Simulation summary

r2SCAN predicts that chalcopyrite MgSnP2 has a frequency ω of the strongest infrared-active mode of 344 1/cm, a maximum IR mode intensity of 770 km/mol, a summed IR intensity ΣI_IR of 1583 km/mol and a max. polar LO freq. of 388 1/cm.
r2SCAN+rVV10 and r2SCAN gives Ag3VSe3S [R3m] a frequency ω of the strongest infrared-active mode of 396 1/cm, a maximum IR mode intensity of 195 km/mol, a summed IR intensity ΣI_IR of 404 km/mol and a max. polar LO freq. of 405 1/cm.